At the r2SCAN+D3(BJ)-ATM level, tetragonal Zn2PdBaSi in I4mm, no. 107 shows a density of states within about 0.2 eV of the Fermi level of 0.431 states/eV per atom.
According to AM05, tetragonal BiGa2As in P-4m2, no. 115 has a calculated band gap of 0.0 eV.
At the vdW-DF-cx level, monoclinic WOBr3 in C2/m, no. 12 (uniaxial strain ∥ [100]: +2%, transverse dimensions constant) shows a density of states within about 0.2 eV of the Fermi level of 0.984 states/eV per atom, an energy relative to the unstrained cell of 0.754 meV/atom and a uniaxial stress, positive in tension of 0.437 GPa.
At the r2SCAN level, Ge3C5 in P1 shows a formation energy of 0.8 eV/atom.
According to PBEsol, zinc-blende ZnS (shear strain of +4.5% between the [110] and [001] directions) has an energy relative to the unstrained cell of 5.928 meV/atom and a shear stress of 2.179 GPa.
At the r2SCAN+rVV10 level, orthorhombic Hf2ZrCN2 in Imm2, no. 44 shows a volume of 12 Å³/atom.
According to r2SCAN, trigonal GaIn3B2As6 in P3m1, no. 156 has a formation energy of 0.0 eV/atom.
According to rVV10, monoclinic PNO2Br6 in C2/m, no. 12 (remark: doubtful) has a hole mass (harmonic mean over directions) of 1.813 m_e.
According to SCAN, In2GeO in I-42d has a calculated band gap of 0.0 eV.
In experiments on CuSbS2 (Pnma), the optical gap is 1.5 eV (surface oxidised to antimony oxide, optical measurements). According to rev-vdW-DF2+U, chalcostibite CuSbS2 has a calculated band gap of 1.0 eV.
At the vdW-DF3-opt1 level, monoclinic Y2H2SeS3 in Pm, no. 6 (+1.5% [010] uniaxial strain) shows a volume of 21 Å³/atom.
According to HSE06, trigonal GaIn5P4As2 in P3m1, no. 156 has a calculated band gap of 0.7 eV.
Experimentally, unstrained MgSe (zinc blende, F-43m) has a band gap of 4.05 eV (300 K). According to PBEsol, wurtzite MgSe (ε_biax = +1.2% in the (11-20) plane) has a calculated smallest direct gap of 2.487 eV.
At the r2SCAN+SOC level, Sr3BiBr3 in Pm-3m shows a hole mass (harmonic mean over directions) of 0.270 m_e.
At the PET-MAD-S 1.6 (machine-learned potential) level, cubic MoBaO3 (ε_biax = +1.2% in the (001) plane) shows a lowest optical phonon at the zone centre (negative if imaginary) of 139.1 cm⁻¹.
At the HSE06 level, rhombohedral BiCsSTe in R3m, no. 160 (remark: without LO-TO splitting) shows a highest zone-center phonon of 205 cm-1.
According to HSE06, orthorhombic NiGe ((001) plane strained biaxially by -3%, remaining dimensions unchanged) has a lowest optical phonon at the zone centre (negative if imaginary) of 115.5 cm⁻¹.
At the MACE-MPA-0 (machine-learned potential) level, rhombohedral Cs3SbTe3 in R3m, no. 160 shows an elastic constant C44 of 3.47 GPa, a Poisson's ratio (Hill average) of 0.285, a longitudinal speed of sound in a polycrystal of 1.409 km/s, a transverse speed of sound in a polycrystal of 0.773 km/s and an elastic Debye temperature of 69.16 K.
According to SG4, rhombohedral VTaMo2C4 in R-3m, no. 166 has a formation energy of -0.3 eV/atom.
According to HSE06, LaMgZn2Al2 in P-3m1 has a calculated band gap of 0.0 eV.
At the HSE06 level, tetragonal CrVMoWC2 in P4mm, no. 99 (remark: without LO-TO splitting) shows a highest zone-center phonon of 654 cm-1.
At the PET-OMat-S (machine-learned potential) level, NbNi4 in I4/m (remark: without LO-TO splitting) shows a highest zone-center phonon of 241 cm-1.
Experimentally, CsBr (CsCl type, Pm-3m) has a band gap of 7.3 eV (mostly low-temperature values). At the DD-r2SCANH level, rock-salt CsBr in Fm-3m, no. 225 shows a calculated smallest direct gap of 7.309 eV.
According to v2-sregTM, orthorhombic LiNaK2SSe in Pmm2, no. 25 (remark: doubtful) has a hole mass (harmonic mean over directions) of 1.391 m_e.